compound, system, theory, remark, "relative energy of the most stable bound configuration found, referenced to the separated reactants [eV]", reaction energy from the most strongly bound state found to the separated products [eV]
"α-AlF3(01-12), six-coordinated site", "ligand transfer F* + Hhfac → hfac* + HF, which hands hfac to a top Al atom (originally bonded to 6 F), in-plane supercell area: 1.92 nm2", RPBE//r2SCAN+rVV10, not checked against measurements, -0.76, 0.92
InF3(01-12), "ligand transfer F* + AlCl3 → Cl* + AlFCl2, which hands Cl to a top In atom (originally bonded to 6 F), in-plane supercell area: 1.17 nm2", ωB97M-V//r2SCAN+rVV10, not checked against measurements, -3.11, 2.55
"surface-fluorinated β-Ga2O3(010), 11.6 F nm⁻²", "ligand transfer F* + SiHCl(CH3)2 → H* + SiFCl(CH3)2, which hands H to a top Ga atom (originally bonded to 3 F and 2 O), in-plane supercell area: 1.37 nm2", RPBE//r2SCAN+rVV10, "not checked against measurements; the surface is metastable, as it has a lower form", -1.03, -0.03